1. MgAl2O4 [R3m]: r2SCAN meta-GGA elastic constant (C11) 379 GPa, elastic constant (C12) 126 GPa, elastic constant (C13) 96.9 GPa, elastic constant (C33) 400 GPa, elastic constant (C44) 94.1 GPa, elastic constant (C14) -41.8 GPa